Calculated properties

- Al4Se3S3 (Cm), +1% uniaxial strain along [001]: HSE06+D3(BJ) calculated lowest direct band-gap energy E_dir 2.378 eV, energy relative to the unstrained structure 0.711 meV/atom, uniaxial tensile stress (negative in compression) 1.129 GPa
- Ge6Se2Te3S (C2), fixed Sn6Se2Te3S cell: rev-vdW-DF2 calculated lowest direct band-gap energy E_dir 0.539 eV